DFT results

clean α-Al2O3(0001), surface Al atom (bonded to 6 O, and to Si of the adsorbate; 1.2 Å below the adsorbate-free surface's top heavy atom) beside reacted SiBr4 (split into Br3Si (on Al and O) and Br (on Al)), coverage 0.73 per nm² / PBEsol ΔSCF on r2SCAN+rVV10 geometries (remark: its lab check passed, but had no case like this; other products may be lower) / core-level Al 2p3/2 binding-energy shift (relative to the substrate's own line): 0.46 eV